First-principles data

formula; system; functional; remark; log₁₀ of the rate of crossing the barrier from the gas, per free site, in s⁻¹, at p = 1 Torr and T = 400 °C; log₁₀ of the rate of crossing the barrier from the gas, per free site, in s⁻¹, at p = 1 Torr and T = 600 °C; log₁₀ of the rate of crossing the barrier from the gas, per free site, in s⁻¹, at p = 1 Torr and T = 800 °C; log₁₀ of the rate of crossing the barrier from the gas, per free site, in s⁻¹, at p = 1 Torr and T = 1000 °C
bare Si0.5Ge0.5(001)-2×1 surface, epitaxially strained to silicon (−2.0%); reaction PH3(g) → PH2* + H* (dissociative adsorption) at the two atoms of one dimer (bare Ge and bare Ge), periodic surface cell, 2.36 nm²; transition-state theory on rev-vdW-DF2//r²SCAN+rVV10; "r2SCAN+rVV10 missed its lab check on barriers; one random arrangement of the alloy"; 1.3; 1.6; 1.8; 2.0